r2SCAN molecular dynamics predicts that the recoil ejection of TiCl from the surface of initially bare TiN(100), then modified (N replaced by 3 Cl: 1.4 per nm²) (kick along the outward normal to the group TiCl as a whole with ligands that it shared with its neighbours, which has 4 Ti-N and 3 Cl-Ti bonds to the surface and whose Ti lies 2.53 Å below the highest atom, 0.71 nm² cell at 0 K, one trajectory after a recoil of 9.946 eV, the departing fragment being the kicked atoms with any ligands that hung on them, less any that have broken away) has an elevation gain of the departing fragment at 100.04 fs of 3.52 angstrom, an elevation gain of the departing fragment at 118.9 fs of 4.04 angstrom, an elevation gain of the departing fragment at 135.15 fs of 4.50 angstrom, an elevation gain of the departing fragment at 154.79 fs of 5.01 angstrom and an elevation gain of the departing fragment at 180.05 fs of 5.50 angstrom.
r2SCAN molecular dynamics predicts that the recoil ejection of HfF from the surface of rearranged form of amorphous HfO2 with F, then modified (O replaced by 2 F: 0.8 per nm²) (simulated at 0 K in a 1.19 nm² cell, one trajectory: HfF (2 Hf-O and 5 Hf-F bonds to the surface, Hf 1.77 Å below the highest atom) kicked as a whole along the outward normal with 16.41 eV, the departing fragment being the kicked atoms plus any ligands held on them, less any that have broken away) (remark: may be off, as the trajectory didn't conserve energy well; a learned potential made the glass) has an elevation gain of the departing fragment at 14.38 fs of 0.56 angstrom, an elevation gain of the departing fragment at 26.65 fs of 1.01 angstrom, an elevation gain of the departing fragment at 42.41 fs of 1.51 angstrom, an elevation gain of the departing fragment at 62.38 fs of 2.04 angstrom, an elevation gain of the departing fragment at 84.28 fs of 2.52 angstrom and an elevation gain of the departing fragment at 110.31 fs of 3.02 angstrom.
r2SCAN molecular dynamics gives the recoil ejection of InF from the surface of F-for-OH exchanged (3.4 nm⁻²) reconstructed amorphous InGaZnO4 with OH (simulated at 0 K in a 1.16 nm² cell, one trajectory: InF (4 In-O and 1 In-F bonds to the surface, In 1.99 Å below the highest atom) kicked as a whole along the outward normal with 8.959 eV, the departing fragment being the kicked atoms plus any ligands held on them, less any that have broken away) (remark: may be off, as the trajectory didn't conserve energy well; a learned potential made the glass) an elevation gain of the departing fragment at 193.3 fs of 3.50 angstrom, an elevation gain of the departing fragment at 269.8 fs of 4.01 angstrom, an elevation gain of the departing fragment at 335.8 fs of 4.51 angstrom, an elevation gain of the departing fragment at 421.3 fs of 5.00 angstrom and an elevation gain of the departing fragment at 497.8 fs of 5.50 angstrom.
r2SCAN molecular dynamics gives the recoil ejection of Zr from the surface of pristine (-111) facet of m-ZrO2 (kick along the outward normal to the Zr atom, which has 6 Zr-O bonds to the surface and lies 0.90 Å below the highest atom, 1.33 nm² cell at 0 K, one trajectory after a recoil of 18.23 eV, the departing fragment being the kicked atoms with any ligands that hung on them, less any that have broken away) an elevation gain of the departing fragment at 8.68 fs of 0.53 angstrom, an elevation gain of the departing fragment at 18.25 fs of 1.06 angstrom, an elevation gain of the departing fragment at 27.19 fs of 1.51 angstrom, an elevation gain of the departing fragment at 39.89 fs of 2.04 angstrom, an elevation gain of the departing fragment at 55.11 fs of 2.53 angstrom and an elevation gain of the departing fragment at 77.9 fs of 3.01 angstrom.